PBEsol on r2SCAN+rVV10 geometries run on unsupported (0001) slab of corundum-type α-Al₂O₃ (space group R-3c) containing 8 cation layers, orientation given for a 4.8 × 4.8 × 13.0 Å bulk cell, each surface carrying 1 adsorbed H₂O per 20 Å² (remark: not checked against measurements) finished: energy with respect to the bulk α phase (corundum, R-3c) and gas-phase H₂O at 0 K = 90.9 meV per cation